DFT results

We ran r2SCAN on HSE06 geometries on Ca on Hf's site next to W on Hf's site in monoclinic HfO2 [P21/c] (charge -1, spin 1/2, about C1 symmetry, nucleus: Hf with 7 O at 2.03 to 2.33 Å, 3.4 Å from the atom with the most spin) (remark: hardly checked against measurements for such a metal; the isotropic part lacks core polarization) and found that its ¹⁷⁷Hf Fermi contact hyperfine interaction is 5.55 MHz and its ¹⁷⁷Hf anisotropic hyperfine parameter b (A∥ = a + 2b) is 0.71 MHz.
We ran transition-state theory on r2SCAN+rVV10 on Al/1T-PtSe2 monolayer (single adatom) (remark: this method missed its lab check on barriers; may depend on the cell and k-mesh) and found that its jump rate per path along the easiest diffusion direction at 25 °C is 1.9e+07 s⁻¹, its jump rate per path along the easiest diffusion direction at 100 °C is 2.4e+08 s⁻¹, its jump rate per path along the easiest diffusion direction at 250 °C is 4.3e+09 s⁻¹ and its jump rate per path along the easiest diffusion direction at 400 °C is 2.1e+10 s⁻¹.
We ran harmonic transition-state theory on r2SCAN+rVV10//rev-vdW-DF2 on CH3CH2OH* → CH3CH2O* + H* on Mo(110) precovered with 10.7 O/nm² (lateral cell area: 1.12 nm²) (remark: the same calculation in rev-vdW-DF2 missed its lab check on clean surfaces' barriers; the layer rearranges into a lower form than its reference; the layer has a lower arrangement that the search missed) and found that its log10 k_b (s⁻¹ per site, unit coverages) at 300 °C is -3.8.
When Ni(iPr-dad)2 adsorbed on Ni/Si-terminated NiSi(111) precovered with 3.9 Cl per nm² (1.54 nm² cell, iPr-dad: 1,4-diisopropyl-1,4-diazabutadiene) is calculated with optB88-vdW//rev-vdW-DF2 (remark: the same calculation in rev-vdW-DF2 missed its lab check on clean surfaces; includes a transfer of charge that depends on the cell, and is probably overstated; the search may have missed a lower arrangement of the layer; it binds differently on the clean surface), the ΔE_ads relative to the clean surface (positive = weaker adsorption) is 0.31 eV.
We ran DD-PBE0 on HSE06 geometries on a defect pair of hydrogen in an interstitial position and an oxygen vacancy (H(i)–V(O)) in zircon-type ZrSiO4 (charge 0, spin 1/2, about Cs symmetry, nucleus: Zr with 7 O at 2.09 to 2.30 Å and 1 H at 2.36 Å, 3.76 Å from the atom with the most spin) (remark: this charge is never the stable one) and found that its Voronoi spin population of the atom is 0.135 electrons.
When one carbon atom introduced into the amorphous Ta50Si20N30 structure (in one cell, at the highest saddle of the easiest endless path, with nearby atoms Si 1.89, Si 1.90, Ta 2.12, Ta 2.17, Ta 2.34 Å away) is calculated with r2SCAN (remark: a learned potential made the glass), the q_Bader(C) is -2.23 e, the approximate partial atomic volume of carbon is 8.9 Å³ and the max. displacement u_max of the host atoms (reached by Si) is 0.71 Å.
When diffusion of oxygen along the Σ3 (112)[1-10] symmetrical tilt grain boundary in body-centered cubic niobium is calculated with PBEsol (remark: the same calculation in r2SCAN missed its lab check), the diffusion activation energy along [1-10], including any defect formation is 1.53 eV, the diffusion activation energy along [11-1], including any defect formation is 1.53 eV, the activation energy in the easiest direction minus the bulk value is 0.45 eV and the activation energy of the triple product sδD_gb minus that of bulk diffusion (easiest direction) is 0.16 eV.
When rhombohedral Ni2AuSn4 [R-3m, rhombohedral] is calculated with r2SCAN (remark: not checked against measurements), the fraction of the Fermi surface area on open sheets is 90 % and the relative Fermi surface area of closed electron-like pockets is 10 %.
When the ligand transfer F* + Zn(C2H5)2 → C2H5* + ZnF(C2H5), which hands C2H5 to a top Al atom (originally bonded to 2 O and 2 F) on a-Al2O3 surface, F surface density 7.2 nm⁻² (A = 1.11 nm² per surface cell) is calculated with transition-state theory on ωB97M-V//r2SCAN+rVV10 (remark: r2SCAN+rVV10 missed its lab check on barriers; one patch of a glass that a learned potential made; the products lie above the transition state; the surface is metastable, as it has a lower form), the log10(rate/s⁻¹) per free site, from the gas at 1 Torr and 150 °C is 2.3, the log10(rate/s⁻¹) per free site, from the gas at 1 Torr and 250 °C is 1.8, the log10(rate/s⁻¹) per free site, from the gas at 1 Torr and 350 °C is 1.5, the log10 of the kinetic constant in s⁻¹ for the adsorbed molecule passing over the barrier at 150 °C is 5.6, the log10 of the kinetic constant in s⁻¹ for the adsorbed molecule passing over the barrier at 250 °C is 6.9 and the log10 of the kinetic constant in s⁻¹ for the adsorbed molecule passing over the barrier at 350 °C is 7.8.
When a Ga atom (bonded to 4 O; 3.80 Å from the defect) at an O vacancy holding one H (charge +1; as H on metal; the missing O was bonded to 2 Ga and 1 Zn; nearest metals Ga at 1.8 Å, Zn at 2.0 Å, Ga at 2.8 Å, Zn at 3.3 Å and Ga at 3.5 Å) in amorphous In-Ga-Zn oxide (In:Ga:Zn = 1:3:2) is calculated with LAK on r2SCAN geometries (remark: such values missed their lab check; a learned potential made the glass; includes a lasting rearrangement of the glass), the ⁷¹Ga quadrupole coupling C_Q (eQV_zz/h) is -11.7 MHz.
When a C atom (in C2H6O2Sb; bonded to 3 H and C) of the adsorbed product of the step O-Sb(OEt)2* + H2O → O-Sb(OH)(OEt)* + EtOH (earlier: Sb(OEt)3 binds at O-H and loses OEt as EtOH) on SiO2(101) (α-cristobalite, single SiOH: 4.9 nm⁻²) (surface coverage 0.61 nm⁻²) is calculated with r2SCAN ΔSCF on r2SCAN+rVV10 geometries (remark: not checked against measurements; the product may have lower forms), the initial-state part of the C 1s shift (relative to C bonded to 3 H and C in gaseous Sb(OEt)3) is 0.76 eV.
We ran optB88-vdW//rev-vdW-DF2 on the reaction Rh(EtCp)(chd)* → Rh(cyclo[C(CHCH3)CHCHCHCH])(chd)* + H* on Rh(111) precovered with 5.7 NH per nm² (1.57 nm² cell, chd: 1,3-cyclohexadiene) (remark: the same calculation in rev-vdW-DF2 missed its lab check on clean surfaces' barriers; the barrier may be too high, as the path starts above the reactants' lowest state) and found that its activation energy (E_a) relative to the adsorbed reactant state is 1.49 eV.
When the gas-phase conversion of NiCl2 to NiClI via protonolysis by HI with release of HCl is calculated with PW6B95-D3(BJ)//ωB97X-D3(BJ) (remark: the same calculation in ωB97M-V missed its lab check on transition metals' reaction enthalpies), the H(products) − H(reactants) at 298 K is -20.6 kJ/mol.
We ran HSE06 on r2SCAN geometries on a Ga atom (bonded to 4 O at 1.81 to 1.90 Å) (the highest in coupling of 3 such) in amorphous In-Ga-Zn oxide (In:Ga:Zn = 1:4:1) (defect-free, quenched sample 6) (remark: such values missed their lab check; a learned potential made the glass) and found that its ⁷¹Ga quadrupole coupling C_Q (eQV_zz/h) is 15.8 MHz.
When vacancy-mediated rhodium diffusion in cubic zirconium(IV) carbide [Fm-3m, cubic] (substituting for C, as a complex with a vacant C site) is calculated with r2SCAN (remark: this method missed its lab check), the extrinsic diffusion activation energy (fixed vacancy concentration) is 2.48 eV.
We ran r2SCAN ΔSCF on HSE06 geometries on a Si atom (bonded to 1 N at 1.71 Å and 3 Si at 2.30 to 2.39 Å; bonded to the added N; 0.8 Å into the Si from the interface) at a Si dangling bond (backed by three Si, a centre of the Pb family) with added NH2 (charge 0; 0.1 Å into the amorphous SiO2 from the interface) in a stack of SiO2 on Si(001) (model 3) (remark: atoms' shifts narrowly missed their lab check; one small model of the interface; the frozen core made Si's shifts 12% too large in test molecules) and found that its Si 2p core-level shift relative to the same atom in the defect-free structure is 0.26 eV.